Simulation summary

HSE06 ΔSCF on r2SCAN+rVV10 geometries run on bare (0001) surface of α-Al₂O₃, surface O atom (bonded to 3 Al, and to Zr of the adsorbate; 0.1 Å below the adsorbate-free surface's top heavy atom; one of 3 alike) beside reacted ZrCp(NMe2)3 (split into C6H18N3Zr (on Al and O) and C5H5 (on Al)), coverage 0.73 × 10¹⁴ cm⁻² (remark: its lab check passed, but had no case like this; other products may be lower) finished: O 1s binding energy (referenced to the vacuum level of the adsorbate-free surface, calibrated to one measured line) = 535.87 eV, O 1s relative binding energy (substrate line set to zero) = 0.63 eV
PBEsol ΔSCF on r2SCAN+rVV10 geometries run on 4H-SiC(0001) surface functionalized with one OH at each top-layer Si site, surface O atom (bonded to H and Si, and to Al of the adsorbate; donating an H bond to O; 0.1 Å above the adsorbate-free surface's top heavy atom) beside intact adsorbed AlEt3, coverage 1.02 × 10¹⁴ cm⁻² (remark: its lab check passed, but had no case like this; an idealized termination) finished: O 1s binding energy (referenced to the vacuum level of the adsorbate-free surface, calibrated to one measured line) = 537.15 eV
PBEsol on r2SCAN geometries run on Mo interstitial in a-Ti₄₂C₁₇N₄₁, inserted into the largest voids, then relaxed, average over sites (remark: not checked against measurements; a learned potential made the glass) finished: formation energy with μ_Mo = E(bulk Mo) = 0.09 eV
r2SCAN+rVV10 run on Gd-doped polar orthorhombic ZrO₂ (Pca2₁) with Gd on 6.25% of cation sites and charge-compensating vacancies on 1.56% of O sites, (001) film, +2% biaxial strain, Zr₃₀Gd₂O₆₃ SQS cell, homogeneous polarization switching via the tetragonal phase (remark: this method missed its lab check; the tetragonal structure is no minimum here, so the path may pass by others; real films switch at far lower fields) finished: forward-switching intrinsic Ec, from the steepest gradient of the energy–polarization path = 5.9 MV/cm, ideal coercive field from the steepest point of the switching energy profile, backward = 4.7 MV/cm
DFT-r2SCAN run on H interstitial in 2:1:2 (In:Ga:Zn) amorphous In-Ga-Zn oxide, mean over O sites whose first shell is 2 In + 1 Zn (remark: a learned potential made the glass; not checked against measurements) finished: relative site energy versus the average O site (q = +1) = -0.42 eV
DFT-HSE06 run on Nb on Hf's site in free-standing monolayer 1T-HfSe2 (remark: depends on the cell's size; such values missed their lab check) finished: ε(-/2-) − Ev = 1.55 eV, Ec − ε(-/2-) = -0.19 eV, CTL (-1/-2) w.r.t. vacuum = -4.59 eV
r2SCAN on HSE06 geometries run on GaN, complex formed by a N self-interstitial and an Al-for-Ga substitution, charge 0, spin 1/2, about C1 symmetry, nucleus: N with 1 N at 1.36 Å, 2 Ga at 1.89 to 1.95 Å and 1 Al at 2.15 Å, part of the defect, 1.36 Å from the atom with the most spin (remark: in a test radical the isotropic part was over 25% off the all-electron value) finished: a_iso(¹⁴N) = 15.8 MHz, ¹⁴N dipolar HFCC A_dip (A∥ = A_iso + 2A_dip) = 14.7 MHz
LAK + Boltzmann transport with a constant mean free path run on AlY₂Ge₃ [Pnma], crystal structure from r2SCAN, cell edges b, a, c in order of increasing length (remark: not checked against measurements) finished: Δρ⊥/ρ0 (orbital, averaged over three axes, Bλ = 100 T·nm) = 2.5 %, Δρ⊥/ρ0 (orbital, averaged over three axes, Bλ = 1000 T·nm) = 50 %, longitudinal orbital magnetoresistance Δρ/ρ at Bℓ = 100 T nm, averaged over three axes = 1.1 %, longitudinal orbital magnetoresistance Δρ/ρ at Bℓ = 1000 T nm, averaged over three axes = 21 %
harmonic transition-state theory on optB88-vdW//rev-vdW-DF2 run on the reaction H2O* + I* → HI* + OH* on Ru/Si-terminated CsCl-type RuSi(110) (remark: the same calculation in rev-vdW-DF2 missed its lab check on barriers) finished: 200 °C forward rate constant per site at unit coverages, log10(k/s⁻¹) = 3.0, 300 °C forward rate constant per site at unit coverages, log10(k/s⁻¹) = 4.4, 400 °C forward rate constant per site at unit coverages, log10(k/s⁻¹) = 5.5, log10 of the reverse rate constant in s⁻¹ at 300 °C, per site at unit coverages = 11.4
DFT-r2SCAN run on non-crystalline In-Ga-Zn oxide with In, Ga and Zn in a 4:2:3 molar ratio (remark: a learned potential made the glass) finished: electronic dielectric constant ε∞ = 4.18, density = 6.04 g/cm³
LAK + Boltzmann transport with a constant relaxation time run on CuHf₅Sb₃ [P6₃/mcm], r2SCAN lattice parameters and atomic positions (remark: the same calculation in r2SCAN missed its lab check on Hall coefficients for a constant mean free path; so anisotropic that a polycrystal's value can lie far from the mean) finished: ordinary Hall coefficient R0 at 295 K in a weak field parallel to a (negative for electron-like carriers) = 4.77 ×10⁻¹⁰ m³/C, low-field ordinary RH (295 K, H ∥ c) = -20.4 ×10⁻¹⁰ m³/C, directionally averaged low-field Hall coefficient R0 at T = 295 K = -3.61 ×10⁻¹⁰ m³/C
DFT-HSE06 run on Lu-doped polar orthorhombic ZrO₂ (Pca2₁) with Lu on 12.5% of cation sites and charge-compensating vacancies on 3.12% of O sites, no applied stress, random alloy modelled by one Zr₂₈Lu₄O₆₂ SQS, single-domain, axis convention: 1 the longest axis, 3 parallel to P on the fluorite-referenced branch (remark: not checked against measurements; the polar phase is strongly distorted; uncertain, as one strain is very soft; functionals disagree widely) finished: piezo coefficient d33 = 0.5 pm/V
HSE06 on r2SCAN geometries run on Si₃N₄, nitrogen recoil atom, β-Si₃N₄ lattice, recoil atom on a C3 axis with 3 Si nearest neighbors, 182-atom box at 0 K, launched with 17.2 eV of kinetic energy along [-0.01 0.26 -0.26 -1], 64° off head-on with a bonded neighbor, launch line missing the N atom 2.4 Å ahead by 1.5 Å, single MD run (remark: not checked against measurements) finished: excess energy of the relaxed damaged cell over the undamaged cell = 8.41 eV
r2SCAN with HSE06 band edges + a polaron self-interaction correction run on rutile TiO2 [P42/mnm], interstitial As (remark: a lower state may be missing; a charge may not be stable; the host's gap is unsure) finished: ε(+/0) − Ev = 3.28 eV, Ec − ε(+/0) = 0.10 eV
r2SCAN+rVV10 run on rutile TiO2 with 1 Ba for Ti and 2 Ta for Ti in 16 formula units, lowest arrangement found, stress-free, space group P1, the ideal rutile cell's axes a ≤ b (remark: this method missed its lab check; the rutile cell is partly reconstructed; the rutile cell can't hold a distortion that may lower it; the cell is polar, so this may be a frozen ferroelectric's response; undoped rutile TiO2 comes out much too soft) finished: soft phonon frequency for polarization along a = 87 1/cm, wavenumber of the soft transverse optical phonon polarised along b = 87 1/cm, frequency of the c-polarised soft phonon = 63 1/cm, Δε_soft/ε_ion along a = 0.17, proportion of the ionic dielectric response along b arising from the soft phonon = 0.16, relative weight of the soft mode in the phonon part of the permittivity (E ∥ c) = 0.20
r2SCAN ΔSCF on r2SCAN+rVV10 geometries run on gaseous hydrogen peroxide (H2O2), O atom (bonded to H and O; one of 2 alike), in the isolated-molecule limit finished: O 1s ionization potential (IP, relative to vacuum, aligned to one experimental line) = 540.88 eV, O 1s BE shift from O with 2 bonded H neighbors in H₂O vapor = 0.98 eV, ΔBE_initial(O 1s) vs. O bonded to 2 H in H₂O(g) = 1.63 eV, final-state term of ΔBE(O 1s) vs. gas-phase H₂O (reference O bonded to 2 H) = -0.65 eV
LAK on r2SCAN geometries run on amorphous InGaZnO4 (cooled at 3 K/ps), In atom (with a share of the trapped electrons; neighbours O at 2.07, 2.15, 2.25 and 2.35 Å; nearest metal In at 2.80 Å; 2.66 Å from the defect) at interstitial H (charge -1; as a hydroxyl; nearest metals Ga at 2.4 Å, Ga at 2.5 Å, Zn at 2.5 Å, Ga at 2.6 Å and In at 2.7 Å) (remark: such values missed their lab check, which had only other elements; a learned potential made the glass; metals trap two of the electrons, and in HSE06 such forms are almost never as stable as charge +1; includes a lasting rearrangement of the glass; the sign means little, as η is near 1) finished: C_Q(¹¹⁵In) = -263 MHz, EFG asymmetry parameter η = 0.83
DFT-r2SCAN run on Cl substituting for Si at the coincidence interface of tetragonal MoSi₂(110) with Ti-terminated TiN(111), one solute atom per 0.71 nm², with TiN strained 0.9% and 0.6% to fit a 4:9 surface-cell match at 0.1° rotation (remark: this method missed its lab check; an idealized interface, with no sites tried inside the TiN; the conductor would break within itself first) finished: change in ideal work of separation per segregant atom, Rice-Wang thermodynamic model, segregant on the TiN fracture surface (negative if embrittling) = -4.88 eV, segregation-induced change in W_sep per unit area (solute staying on the TiN fracture surface) = -1.10 J/m²
DFT-r2SCAN run on TiN [Fm3̄m], pulled along [111] under a steady isostatic pressure of 8 GPa, otherwise free to deform, stress and strain zeroed after pressurization finished: lateral strain ε_lat normal to the plane containing the load axis and [11̄0] at 15% longitudinal tensile strain = -2.9 %, lateral strain ε_lat normal to the plane containing the load axis and [11̄0] at 17.5% longitudinal tensile strain = -3.3 %
DFT-r2SCAN run on Au [Fm-3m], Mn on Au's site next to a vacancy of Au, in the lowest form on its migration path (remark: a rival form or path lies close; the same calculation in PBEsol missed its lab check) finished: lowest eigenvalue of the elastic dipole tensor (positive for lattice expansion) = -9.3 eV, middle principal value of the elastic dipole tensor Pij (positive = expands the crystal) = -9.1 eV, highest principal component of the elastic dipole tensor, P_max (positive for expansion of the host) = -9.1 eV
scalar-relativistic Hartree-Fock run on free pair of neutral neon and rubidium atoms, lowest electronic state found, relative to the separated-atom limit (remark: not checked against measurements) finished: interaction energy ΔE_int at 0.2 Å = 7147.8 eV, interaction energy ΔE_int at 0.25 Å = 4517.8 eV, interaction energy ΔE_int at 0.3 Å = 2968.7 eV, interaction energy ΔE_int at 0.35 Å = 2023.1 eV, interaction energy ΔE_int at 0.4 Å = 1429.0 eV, interaction energy ΔE_int at 0.45 Å = 1044.5 eV
DFT-r2SCAN run on ZnSe [F4̄3m], intrinsic stacking fault (ISF) on (111) finished: expansion normal to the fault plane = 0.024 Å, electron potential-energy step across the fault, towards the cation face = 0.013 eV
PBEsol with a finer k-mesh on r2SCAN+rVV10 geometries run on (111)-oriented polar orthorhombic Hf₀.₅Zr₀.₅O₂ (space group Pca2_1) between short-circuited (0001)-oriented titanium electrodes, thickness: 6 cation planes, alloy: ordered, electrodes: hcp Ti strained to the film, model: abrupt single-domain, P reference: cubic fluorite (remark: the same calculation in HSE06 missed its lab check; the electrode is strained by up to 7.9%; an electrode reconstructed) finished: conduction-band offset from the electrode Fermi level (P away from the interface) = 0.85 eV, n-type Schottky barrier with polarisation pointing towards the interface = 0.95 eV, φBp at the interface where P points from the electrode into the film = 3.15 eV, p-type SBH (polarization into the interface) = 3.05 eV
PBEsol on r2SCAN+rVV10 geometries run on a free-standing (0001) film of 10 cation layers cut from wurtzite (P63mc) AlN, bare (remark: not checked against measurements; unsure, as the film's gap is nearly or fully closed in r2SCAN+rVV10; includes the effect of the field from its faces' net charge) finished: surface excess energy per unit area relative to the parent crystal, averaged over both sides = 3.742 J/m², total energy with respect to the bulk wurtzite structure (space group P63mc) = 389.2 meV per cation
r2SCAN+rVV10 run on rocksalt MgO/BeO (001) superlattice, 1 + 1 cation layers per period, relaxed at zero stress, P21 (remark: not checked against measurements; the rock-salt cell is probably only metastable) finished: CN_eff(Be) = 3, largest deviation of Be from its ideal lattice site = 0.78 Å, largest deviation of O from its ideal lattice site = 0.27 Å
DFT-r2SCAN run on Σ5 (210)[001] symmetric tilt CSL boundary in L1₂ Al₃Sc with Sc substituted by Al, substituting on the most compressed Sc site, one antisite atom per 1.12 nm² (remark: not checked against measurements; the antisite atom relaxes over 1 Å off that site) finished: segregation energy relative to a substitutional site in bulk Al₃Sc (negative = favorable segregation) = -0.44 eV
DFT-PBEsol run on rutile TiO₂ supercell (8 formula units) containing 1 oxygen vacancy and 2 Y substituting for Ti, most energetically favorable configuration examined, (101) film epitaxially constrained to the MoO₂ lattice, symmetry P1, ideal rutile parent-cell axes (remark: the same calculation in r2SCAN+rVV10 missed its lab check; r2SCAN+rVV10 missed a lab check of how strain shifts anatase's soft mode; undoped rutile TiO2 comes out much too soft) finished: soft phonon frequency for polarization along a = 246 1/cm, wavenumber of the soft transverse optical phonon polarised along b = 246 1/cm, frequency of the c-polarised soft phonon = 120 1/cm, Δε_soft/ε_ion along a = 0.30, proportion of the ionic dielectric response along b arising from the soft phonon = 0.33, relative weight of the soft mode in the phonon part of the permittivity (E ∥ c) = 0.26
ωB97M-V/SMD//B3LYP-D4 with 12 explicit outer waters run on [Cd(C₂O₄)(H₂O)₄] in water, octahedral, singlet, ligand bound by 2 carboxyl O; ligand, in any protonation state: oxalate finished: summed IAO partial charge of the outer waters = 0.14 e
PBEsol in Quantum ESPRESSO on r2SCAN+rVV10 geometries run on a free-standing (100) film of 6 cation layers cut from monoclinic (P21/c) HfO2, at -3% biaxial strain, bare (remark: not checked against measurements) finished: specific surface energy (mean of both faces, relative to the equally strained crystal) = 1.91 J/m²
r2SCAN+rVV10 run on 2H-WSe₂ [P6₃/mmc], Hf-for-W substitution finished: Bader charge of the Hf atom in charge state -1 = 1.81 e, Bader charge of the Hf atom in charge state -2 = 1.78 e
transition-state theory on rev-vdW-DF2//r2SCAN+rVV10 run on native copper oxide modeled as Cu₂O(100) with 5.6 bridging OH nm⁻², reaction C2H3O2* + H2O → AcOH + OH* at a full inhibitor layer of acetic acid (bound by AcOH + OH* → C2H3O2* + H2O; 5.6 per nm²), supercell area 1.43 nm², p_gas = 10 Pa (remark: r2SCAN+rVV10 missed its lab check on layers' densities and losses; the reference surface relaxed to a lower form; the top comes before the co-reactant splits) finished: log10 of the net turnover frequency in s⁻¹ at 150 °C, neglecting competing reactions = -6.3, log10 of the net turnover frequency in s⁻¹ at 250 °C, neglecting competing reactions = -5.1, log10 of the net turnover frequency in s⁻¹ at 350 °C, neglecting competing reactions = -4.2, log10 of the net turnover frequency in s⁻¹ at 450 °C, neglecting competing reactions = -3.6
r2SCAN+rVV10 run on bare Rh(111), surface Rh atom (bonded to 9 Rh, and to I of the adsorbate; level with the adsorbate-free surface's top heavy atom; one of 9 alike) beside reacted SiI4 (split into ISi (on Rh) and 3 × I (on Rh)), coverage 1.01 per nm² (remark: other products may be lower) finished: smallest bonded Rh–Rh distance = 2.64 Å, largest bonded Rh–Rh distance = 2.77 Å, r(Rh_surf–I_ads) = 2.69 Å